First-principles data

orthorhombic Pd$_{4}$Pt$_{3}$Ti (Immm) by r2SCAN meta-GGA → partial DOS of Ti 3d states at E$_{F}$ per eV and Ti atom 0.27, partial DOS of Pd 4d states at E$_{F}$ per eV and Pd atom 0.78, partial DOS of Pt 5d states at E$_{F}$ per eV and Pt atom 0.67
cubic Ag$_{2}$CuSn (F$\bar{4}$3m) by r2SCAN meta-GGA → partial DOS of Ag 4d states at E$_{F}$ per eV and Ag atom 0.042, partial DOS of Cu 3d states at E$_{F}$ per eV and Cu atom 0.068, partial DOS of Sn 5s states at E$_{F}$ per eV and Sn atom 0.075, partial DOS of Sn 5p states at E$_{F}$ per eV and Sn atom 0.43
cubic AgCuHfZn (F$\bar{4}$3m) by r2SCAN meta-GGA → partial DOS of Hf 5d states at E$_{F}$ per eV and Hf atom 0.84, partial DOS of Cu 3d states at E$_{F}$ per eV and Cu atom 0.10, partial DOS of Ag 4d states at E$_{F}$ per eV and Ag atom 0.058, partial DOS of Zn 3d states at E$_{F}$ per eV and Zn atom 0.010
rhombohedral In$_{4}$PdRh$_{3}$ (R$\bar{3}$m) by r2SCAN meta-GGA → partial DOS of Rh 4d states at E$_{F}$ per eV and Rh atom 1.08, partial DOS of Pd 4d states at E$_{F}$ per eV and Pd atom 0.58, partial DOS of In 5s states at E$_{F}$ per eV and In atom 0.050, partial DOS of In 5p states at E$_{F}$ per eV and In atom 0.37
tetragonal CoIr$_{4}$Ru$_{4}$ (I4/mmm) by r2SCAN meta-GGA → partial DOS of Co 3d states at E$_{F}$ per eV and Co atom 1.03, partial DOS of Ru 4d states at E$_{F}$ per eV and Ru atom 0.92, partial DOS of Ir 5d states at E$_{F}$ per eV and Ir atom 0.70
Ti2WRh9 (P4/mmm) by r2SCAN meta-GGA → partial DOS of Ti 3d states at E$_{F}$ per eV and Ti atom 0.34, partial DOS of W 5d states at E$_{F}$ per eV and W atom 0.33, partial DOS of Rh 4d states at E$_{F}$ per eV and Rh atom 0.50
rhombohedral BaCu$_{2}$Mg (R$\bar{3}$m) by r2SCAN meta-GGA → partial DOS of Ba 5d states at E$_{F}$ per eV and Ba atom 0.92, partial DOS of Cu 3d states at E$_{F}$ per eV and Cu atom 0.065
orthorhombic Rh$_{6}$WZn$_{5}$ (Cmmm) by r2SCAN meta-GGA → partial DOS of W 5d states at E$_{F}$ per eV and W atom 0.48, partial DOS of Rh 4d states at E$_{F}$ per eV and Rh atom 0.48, partial DOS of Zn 3d states at E$_{F}$ per eV and Zn atom 0.015